At the GGA-PBEsol level, Cu2B2SSe3 (P1, No. 1) (remark: doubtful: it relaxed to a cell whose proportions differ from the given one's by over 8%) shows an electron effective mass of 0.43 electron masses.